Simulation summary

InGaAl4Te6 (space group Cm) was studied in r2SCAN+D3(BJ), where its effective mass of electrons equals 0.39 m_0.
Al5PdY (space group P4/mmm, no. 123) was studied in r2SCAN+rVV10, where its DOS within ~0.2 eV of EF equals 0.285 states/eV per atom.